Compound & Symmetry & System & Functional & Cell volume per atom [Å^3/atom] \\
\hline
gamma′-Co$_3$Al & - & - & EAM (force field) & 12.4 \\
Cd$_2$SSe & R-3m & - & WC & 21.1 \\
InGaZnO4 & R3m & -0.75% biaxial strain in the (0001) plane & PBE+D3(BJ) & 12.0 \\
Ti$_2$W$_3$Cu & C2 & at 3 GPa & PBEsol & 15.1 \\